clean (0001) surface of ruthenium, bis(ethylcyclopentadienyl)ruthenium adsorbed on a full inhibitor layer of phenylphosphonic acid (bound by PhPO3H2 → PC6H6O3* + ½ H2; 1.9 per nm²), less one molecule per cell,, surface cell area 1.57 nm² by rev-vdW-DF2//r2SCAN+rVV10 (remark: not checked against measurements) -> adsorption energy for molecular (undissociated) adsorption, negative if favourable -1.06 eV